Calculated properties

tetragonal SnY2Te [I41/amd] | r2SCAN+rVV10 | C_abs/V of a small sphere in water (400–700 nm): 15 μm²/μm³ | C_abs/V of a small sphere in water (700–1350 nm): 6.4 μm²/μm³